Computed values

DFT-HSE06 gives monoclinic CrH2O2 (C2/m) a calculated smallest direct band-gap energy Eg,dir of 3.37 eV.
DFT-r2SCAN gives monoclinic AuCs2CuS2 (C2/m) a net magnetic moment μ of 0.00 μ_B/atom.